Simulation summary

[r²SCAN + SOC] rhombohedral Zr7Ca2O16 (space group R-3), hole carriers: maximum S²σ/τ at 300 K = 6.6 ×10¹⁰ W/(m K² s), maximum S²σ/τ at 600 K = 12 ×10¹⁰ W/(m K² s), maximum S²σ/τ at 900 K = 15 ×10¹⁰ W/(m K² s)